First-principles data

VB2 on α-Ga2O3(0001)
functional: r²SCAN
interface energy per unit area: -0.60 J/m^2

tantalum diboride deposited on F-terminated diamond (110)
functional: r²SCAN
interface energy per unit area: -3.02 J/m^2

CaBi2 deposited on gallium arsenide (001)
functional: r²SCAN
interface energy per unit area: -0.35 J/m^2

ScPd3 deposited on gallium arsenide (110)
functional: r²SCAN
interface energy per unit area: 0.51 J/m^2

Nb3Au2 deposited on c-BN (001)
functional: r²SCAN
interface energy per unit area: 3.61 J/m^2

Zr2Pd deposited on AlGaN2 (0001)
functional: r²SCAN
interface energy per unit area: -0.69 J/m^2

nickel monosilicide deposited on silicon (111), with Ir segregated at the interface
functional: r²SCAN
interface energy per unit area: 0.60 J/m^2

LaRu2 on InAlAs2(110)
functional: r²SCAN
interface energy per unit area: -1.02 J/m^2

Nb6C5 deposited on gallium nitride (000-1)
functional: r²SCAN
interface energy per unit area: 0.01 J/m^2

ScPt3 on SiGe(001)
functional: r²SCAN
interface energy per unit area: -0.01 J/m^2

Cr3Ga deposited on zinc sulfide (110)
functional: r²SCAN
interface energy per unit area: 1.64 J/m^2

TaMoN deposited on gallium phosphide (110)
functional: r²SCAN
interface energy per unit area: 0.53 J/m^2

zirconium deposited on SiGe (001)
functional: r²SCAN
interface energy per unit area: -2.12 J/m^2

Nb5Si3 on Si(111), with segregated Ir
functional: r²SCAN
interface energy per unit area: 0.89 J/m^2

PdCu3 deposited on AlGaAs2 (110)
functional: r²SCAN
interface energy per unit area: 0.90 J/m^2

AuCu3 deposited on AlGaSb2 (001)
functional: r²SCAN
interface energy per unit area: 0.65 J/m^2

ZrZn2 deposited on AlGaN2 (10-10)
functional: r²SCAN
interface energy per unit area: 0.09 J/m^2

Au2Bi deposited on AlGaN2 (10-10)
functional: r²SCAN
interface energy per unit area: 1.57 J/m^2

CaSi on Ge(110)
functional: r²SCAN
interface energy per unit area: -0.10 J/m^2

dicopper antimonide deposited on zinc oxide (0001)
functional: r²SCAN
interface energy per unit area: 0.93 J/m^2

Be5Au deposited on zinc oxide (000-1)
functional: r²SCAN
interface energy per unit area: -3.48 J/m^2

TaPd2 deposited on 3C-SiC (110)
functional: r²SCAN
interface energy per unit area: 1.63 J/m^2

Sc5Si3 deposited on silicon (110), with Te segregated at the interface
functional: r²SCAN
interface energy per unit area: 0.64 J/m^2

Au2Bi deposited on aluminum nitride (000-1)
functional: r²SCAN
interface energy per unit area: 1.43 J/m^2

nickel arsenide deposited on diamond (111)
functional: r²SCAN
interface energy per unit area: 2.60 J/m^2

RhPb on diamond(110)
functional: r²SCAN
interface energy per unit area: 4.03 J/m^2

Re3B deposited on cadmium sulfide (0001)
functional: r²SCAN
interface energy per unit area: 1.40 J/m^2

Ti3Au deposited on c-BN (001)
functional: r²SCAN
interface energy per unit area: 2.71 J/m^2

Hf5Si3 on Si(001), with segregated As
functional: r²SCAN
interface energy per unit area: 0.85 J/m^2

Y3Si5 on Si(001), with segregated As
functional: r²SCAN
interface energy per unit area: 0.81 J/m^2

hafnium disilicide deposited on silicon (001), with B segregated at the interface
functional: r²SCAN
interface energy per unit area: 1.15 J/m^2

WN on Ga2AsP(110)
functional: r²SCAN
interface energy per unit area: -1.08 J/m^2